Simulation summary

gaseous Ir(NMe2)2, name: bis(dimethylamido)iridium by ωB97M-V//ωB97X-D3(BJ) (remark: not checked against measurements) => vertical electron affinity 0.94 eV, adiabatic electron affinity 1.04 eV, anion vertical detachment energy 1.01 eV
methylated amorphous SiO2 (a model of SiOCH), with 2.8 Si-CH3 and 1.4 OH per nm², triisobutylaluminium adsorbed, 1.45 nm² cell by transition-state theory on HSE06-D3(BJ)//r2SCAN+rVV10 (remark: not checked against measurements; crowded by its periodic images; one patch of a glass that a learned potential made; the slab may have a lower form) => Arrhenius activation energy of molecular desorption (250 °C) 1.29 eV, log10 of the rate constant of molecular desorption in s⁻¹ (150 °C) 4.6, log10 of the rate constant of molecular desorption in s⁻¹ (250 °C) 7.5, log10 of the rate constant of molecular desorption in s⁻¹ (350 °C) 9.5, log10 of the rate constant of molecular desorption in s⁻¹ (450 °C) 10.9
reaction NH* → H* + N* on Mo/Si-terminated tetragonal MoSi2(110) by RPBE//rev-vdW-DF2 (remark: not checked against measurements) => reaction energy (each species adsorbed separately) 0.23 eV
a-InGaZnO4 model prepared by cooling at 270 K/ps, H atom (neighbours Ga at 1.67 Å (which has 5 O), Zn at 1.79 Å (3 O); nearest O at 2.52 and 2.63 Å) at an O vacancy holding one H (charge +1; as H on metal; the missing O was bonded to 1 In, 1 Ga and 2 Zn; nearest metals Ga at 1.9 Å, In at 2.2 Å, Zn at 2.3 Å, Zn at 2.5 Å and Zn at 3.6 Å) by HSE06 on r2SCAN geometries (remark: such values missed their lab check, which had only other elements; a learned potential made the glass; includes a lasting rearrangement of the glass) => quadrupole coupling C_Q of ²H 0.077 MHz, field-gradient asymmetry η 0.08
4H-SiC, vacancy–N complex (VSi–NC), 4H polytype, charge -2, spin 1/2, on the hexagonal site of C and the quasi-cubic site of Si, about C1 symmetry, nucleus: Si with 4 C at 1.83 to 1.90 Å, 1.83 Å from the atom with the most spin, the lower in isotropic coupling's size of 2 such by hybrid DFT (HSE06) (remark: the isotropic part lacks core polarization) => isotropic ²⁹Si hyperfine coupling a 32.0 MHz, axial ²⁹Si hyperfine coupling b (A∥ = a + 2b) 0.90 MHz
a-InGaZnO (In:Ga:Zn = 1:1:4), O atom (bonded to 2 Ga and 2 Zn; to 2 Ga and 1 Zn without the defect; 2.80 Å from the defect) at an O vacancy holding one H (charge -1; as H on metal; the missing O was bonded to 1 In, 1 Ga and 2 Zn; nearest metals Zn at 1.6 Å, In at 1.6 Å, Zn at 2.1 Å, Zn at 2.4 Å and Ga at 2.9 Å) by DFT (r2SCAN) (remark: not checked against measurements; a learned potential made the glass; it may ionize in a larger cell; metals trap two of the electrons, and in HSE06 such forms are almost never as stable as charge +1; without the cell's charged background, about 0.2 eV higher per unit of positive charge; with the core hole its sign may differ) => initial-state O 1s binding-energy shift (relative to its element's mean in the defect-free film) -0.03 eV, initial-state O 1s binding-energy shift (relative to the same atom without the defect) -0.13 eV
metathesis reaction BCl3 + SiH(CH3)3 → BHCl2 + SiCl(CH3)3 in the gas phase by ωB97M-V//ωB97X-D3(BJ) (remark: not checked against measurements) => activation enthalpy at 298 K (from separated reactants, singlet path) 57.1 kJ/mol
zinc blende GaP (F-43m, No. 216), vacancy–O complex (VGa–OP), minimum-energy configuration at every charge state by hybrid DFT (HSE06) (remark: not checked against measurements) => transition level above the valence band top at a hydrostatic volume change of -1.5% (0/-1) 0.514 eV, transition level above the valence band top at a hydrostatic volume change of +1.5% (0/-1) 0.545 eV, transition level above the valence band top at +2% biaxial strain in the (001) plane in the most favourable orientation (0/-1) 0.390 eV, transition level above the valence band top at -1% strain under uniaxial stress along [110] in the most favourable orientation (0/-1) 0.457 eV, transition level above the valence band top at +1% strain under uniaxial stress along [110] in the most favourable orientation (0/-1) 0.513 eV
polar Pca2₁ phase of HfO2 with 3.12 cat.% Sr and compensating vacancies on 1.56% of O sites, Hf31SrO63 SQS (one configuration), (001) film strained biaxially by -2%, collective polarization reversal, anions crossing the cation planes, Pbcm-mediated by DFT-LDA (remark: the same calculation in r2SCAN+rVV10 missed its lab check; real films switch at far lower fields) => intrinsic coercive field from the path's steepest slope (forward) 23.6 MV/cm, intrinsic coercive field from the path's steepest slope (backward) 21.6 MV/cm
a-InGaZnO (In:Ga:Zn = 1:3:6), O atom (bonded to 1 Ga and 2 Zn; 3.27 Å from the defect) at interstitial H (charge +1; as a hydroxyl; nearest metals Zn at 2.4 Å, Ga at 2.5 Å, Zn at 2.6 Å, Zn at 2.8 Å and Zn at 2.9 Å) by DFT (r2SCAN) (remark: not checked against measurements; a learned potential made the glass; without the cell's charged background, about 0.2 eV higher per unit of positive charge; with the core hole its sign may differ) => initial-state O 1s binding-energy shift (relative to its element's mean in the defect-free film) -0.14 eV, initial-state O 1s binding-energy shift (relative to the same atom without the defect) 0.19 eV
W adatom on a pseudomorphic monolayer of Ta on W(110) by r2SCAN+rVV10 (remark: the added element's arrangement is assumed) => distance to the nearest Ta atom (at its lowest site) 2.51 Å, height above the clean surface's outermost atom (at its lowest site) 1.87 Å, Bader charge (at its lowest site) -0.61 e, magnitude of its Hirshfeld spin moment (at its lowest site) 0.00 μB
Ru(0001) (clean surface), HfI4 adsorbed on a full inhibitor layer of pyridine (bound by pyridine → pyridine*; 2.5 per nm²), less one molecule per cell,, A = 1.57 nm² per cell by optB88-vdW//r2SCAN+rVV10 (remark: not checked against measurements; the inhibitors move aside, over an unknown barrier) => molecular adsorption energy (negative if bound) -3.63 eV
CH3NH on the mixed hafnium/nitrogen-terminated HfN (100) surface by rev-vdW-DF2 (remark: the program warned about an electronic state) => shortest bond from adsorbate N to surface Hf 2.37 Å, longest C-H bond length within the adsorbate 1.11 Å, C-N bond length within the adsorbate 1.47 Å, N-H bond length within the adsorbate 1.03 Å
a-InGaZnO (In:Ga:Zn = 10:1:1), O atom (neighbours Zn at 1.99 Å (which has 4 O), Zn at 2.07 Å (5 O), In at 2.13 Å (4 O), In at 2.16 Å (4 O); 2.43 Å from the defect) at an O vacancy (charge 0; the missing O was bonded to 4 In; nearest metals In at 2.0 Å, In at 2.0 Å, In at 2.5 Å, In at 3.0 Å and Zn at 3.4 Å), convolved with a 1 eV broadening function, energies calibrated on the observed peak of ZnO by r2SCAN with half a core hole (remark: not checked against measurements; a learned potential made the glass; it may ionize in a larger cell) => peak cross-section of the O K-edge absorption (1st of 3 peaks) 1.11 Mb, peak cross-section of the O K-edge absorption (2nd of 3 peaks) 0.60 Mb, peak cross-section of the O K-edge absorption (3rd of 3 peaks) 0.64 Mb
gas-phase electron-impact dissociative ionization N2O + e⁻ → N⁺ + NO + 2e⁻, parent molecule: nitrous oxide by ωB97M-V//ωB97X-D3(BJ) => thermochemical threshold energy at 0 K 19.40 eV
encounter complex in the gas-phase silyl-transfer reaction between AlF3 and SiH2Cl2 yielding Al(SiHCl2)F2 and HF, spin multiplicity 1 by r2SCAN-D4//ωB97X-D3(BJ) (remark: not checked against measurements) => enthalpy at 298 K relative to the separated reactants -61.3 kJ/mol
dissociation of adsorbed CH3NC(CH3)(O)NCH3 into adsorbed N,N'-dimethylacetamidinate and O on Cu(111), Me-amd: N,N'-dimethylacetamidinate by optB88-vdW//rev-vdW-DF2 (remark: not checked against measurements) => reaction energy (each species adsorbed separately) -1.22 eV
elementary step Al(CH3)2Cl* + * → Al(CH3)Cl* + CH3* on Al-terminated Al3Ta(110) by harmonic transition-state theory on RPBE//rev-vdW-DF2 (remark: the saddle has no imaginary mode on a rigid slab) => log10 of the forward rate constant in s⁻¹ (200 °C) 9.2, log10 of the forward rate constant in s⁻¹ (300 °C) 9.9, log10 of the forward rate constant in s⁻¹ (400 °C) 10.4, log10 of the backward rate constant in s⁻¹ (300 °C, per site at unit coverages) 9.2, log10 of the reaction probability per collision from the gas (300 °C) -3.1
the aqueous half-reaction [Ce(OH)3(H2O)4]⁺ + H⁺ + e⁻ ⇌ [Ce(OH)2(H2O)5]⁺ by PBE0-D3(BJ)/SMD//B3LYP-D4 with 12 explicit outer waters (remark: the method's mean absolute error on like measurements is 0.19 V) => standard reduction potential vs SHE 1.49 V
Cu2O(100) model of the Cu native oxide, with 5.6 bridging OH sites per nm², reaction CoCp2 → Co(C5H5)* + C5H5* (CoCp2 = bis(cyclopentadienyl)cobalt), A = 1.43 nm² per cell by r2SCAN+rVV10 (remark: not checked against measurements) => reaction energy (from the separated reactants to the adsorbed products) 0.43 eV
the gas-phase dissociative ionization e⁻ + Mo(NtBu)(NH2) → Mo(NtBu) + NH2⁺ + 2 e⁻ by ωB97M-V//ωB97X-D3(BJ) (remark: not checked against measurements; a ground state's spin is unsure) => thermochemical threshold energy at 0 K 15.08 eV
polar o-Hf0.5Zr0.5O2 co-doped on the cation sublattice with Y (3.12%) and Ta (3.12%), zero stress, one Hf15Zr15YTaO64 SQS supercell, coherent switching, oxygen moving across the cation planes, Pbcm pathway by HSE06 on r2SCAN+rVV10 geometries (remark: not checked against measurements) => switching barrier 179.9 meV per formula unit
the gas-phase reaction Cu(acnac) → Cu + acnac, acnac: 4-methylamino-3-penten-2-onato by a collision-limit estimate on ωB97M-V//PBE0-D3(BJ) (remark: not checked against measurements) => log10 of an upper bound on the high-pressure rate constant in s⁻¹ (200 °C) -19.3, log10 of an upper bound on the high-pressure rate constant in s⁻¹ (300 °C) -12.9, log10 of an upper bound on the high-pressure rate constant in s⁻¹ (400 °C) -8.4
interstitial O in amorphous Ga-Zn oxide (Ga:Zn = 1:5), charge -2, as an oxide ion, with O bonded to Zn at 1.99 Å, Zn at 2.03 Å, Zn at 2.12 Å, Zn at 2.16 Å, Zn at 2.29 Å by DFT (r2SCAN) (remark: a learned potential made the glass) => highest harmonic wavenumber of the defect's atoms, with the host held 455 cm-1, Bader charge of that O -1.30 e
bare Rh(111) slab, C atom (bonded to 3 H and N; one of 6 alike) of intact adsorbed SiH(NMe2)3, adsorbate coverage of 1.01 per nm² by r2SCAN ΔSCF on r2SCAN+rVV10 geometries (remark: not checked against measurements; partly dissociated, with a bond stretched by over 18%; at best metastable, as a reacted form is lower) => core-level C 1s binding-energy shift (relative to C bonded to 3 H and N in gaseous SiH(NMe2)3, after adding the adsorbate-free surface's work function) -1.06 eV, initial-state part of the C 1s shift (relative to C bonded to 3 H and N in gaseous SiH(NMe2)3, after adding the adsorbate-free surface's work function) 1.36 eV, final-state (screening) part of the C 1s shift (relative to C bonded to 3 H and N in gaseous SiH(NMe2)3, after adding the adsorbate-free surface's work function) -2.42 eV
BaRh3Pb6 (Cmcm), r2SCAN structure, axes c < a < b by DFT (r2SCAN) => ballistic conductance per area (across the (001) plane) 0.424 ×10¹⁵ S/m², ballistic conductance per area (across the (100) plane) 0.271 ×10¹⁵ S/m², ballistic conductance per area (across the (010) plane) 0.101 ×10¹⁵ S/m², ballistic conductance per area (across the (110) plane) 0.263 ×10¹⁵ S/m², ballistic conductance per area (across the (101) plane) 0.395 ×10¹⁵ S/m², ballistic conductance per area (across the (011) plane) 0.419 ×10¹⁵ S/m²
H2 adsorbed on F-precovered Ir(111) with 13.6 F atoms per nm², in-plane cell area 1.03 nm² by rev-vdW-DF2 (remark: this method missed its lab check on clean surfaces) => adsorption energy (negative if bound) -0.85 eV
isolated neutral N–Se atom pair, energy: CM frame, scattering: classical, potential: repulsive part, state: lowest found by scalar-relativistic LDA (remark: not checked against measurements) => momentum-transfer cross section (at 100 eV) 2.42 Å², momentum-transfer cross section (at 300 eV) 1.40 Å², momentum-transfer cross section (at 1000 eV) 0.645 Å², momentum-transfer cross section (at 3000 eV) 0.283 Å²
clean Mo(110) vs. amorphous Ta2O5 with 4.7 OH/nm², initial uptake of MoCl5 after the inhibitor pyridine (100 Pa; a layer with a one-molecule gap in each cell wherever it stays), precursor pressure at the surface 10 Pa by transition-state theory on optB88-vdW//r2SCAN+rVV10 (no better than guessing on published processes) (remark: r2SCAN+rVV10 missed its lab check on sticking probabilities; first steps on ideal surfaces, not a film's selectivity; one patch of a glass that a learned potential made; the limits are for a further step that takes 1 s or no time; the slab has a lower form; this approach missed its lab check on selectivity; uptake on Mo(110) may be too high; uptake on Ta2O5 may be too high) => lower limit of log10 of the uptake rate on Mo(110) over that on Ta2O5 (550 °C) -2.6, upper limit of log10 of the uptake rate on Mo(110) over that on Ta2O5 (550 °C) 0.0
vacancy of B beside an adatom of H in free-standing monolayer h-BN by hybrid DFT (HSE06) (remark: the conduction band edge is a weakly bound state; such values missed their lab check) => transition level below conduction band (0/-1) 3.23 eV
BO* dissociation to B* and O* on δ-Ni2Si(100) with Ni termination (indexed with b < a < c) by RPBE//rev-vdW-DF2 (remark: not checked against measurements) => reaction energy (each species adsorbed separately) 1.42 eV
Mo substituting for Cu in amorphous Cu50Ta50, site average by DFT (r2SCAN) (remark: a learned potential made the glass) => Bader charge of Mo -0.32 e, Bader volume of Mo 16.0 Å³, magnetic moment of Mo 0.0 μB, distance from Mo to its nearest atom 2.52 Å